Calculated properties

Compound	System	Method	Remark	Gibbs energy of reaction at 25 °C [kJ/mol]
aqueous-phase reaction [SiH<sub>2</sub>(OH)(BH<sub>3</sub>)]⁻ + HOCl → [SiH<sub>2</sub>(OH)(OBH<sub>3</sub>)]⁻ + HCl	un-ionized molecules at 1 M in pure water, without explicit solvation	ωB97M-V/C-PCM//B3LYP-D4	checked against only a few measurements; continuum solvation is poor at so high a charge	-393.6
aq. reaction producing SiH(OH)<sub>3</sub> + H<sub>2</sub> from H<sub>2</sub>O + SiH<sub>2</sub>(OH)<sub>2</sub>	un-ionized molecules at 1 M in pure water, without explicit solvation	r²SCAN-D4/SMD//B3LYP-D4	checked against only a few measurements	-97.1